Calculated properties

formula & space group & system & theory & remark & top optical phonon [cm⁻¹] \\
\hline
SnSi2Ge3 & Imm2 & -2% uniaxial strain along [010] & DFT (LDA) & without LO-TO splitting & 412 \\
In2Ga2N3As & Pm, #6 & - & GFN1-xTB (tight binding) & without LO-TO splitting & 472 \\
CaF2-type CoSi2 & - & - & CHGNet 0.3.0 (machine-learned potential) & without LO-TO splitting & 177 \\
La2ScAlO6 & R-3, #148 & keeping the La2LuAlO6 lattice & DFT (LDA) & without LO-TO splitting & 678 \\
Ru6CN2 & P312, #149 & - & SevenNet-0 (machine-learned potential) & doubtful: it relaxed to a cell whose proportions differ from the given one's by over 8%; without LO-TO splitting & 321 \\
B2 PdAl & - & under an applied pressure of 10 GPa & MEAM (force field) & without LO-TO splitting & 286 \\
NaAs & P4/mmm & - & optB88-vdW & without LO-TO splitting & 223 \\
CoNi2Cu3Sn2 & Pm, #6 & - & MACE-MPA-0 (machine-learned potential) & without LO-TO splitting & 217 \\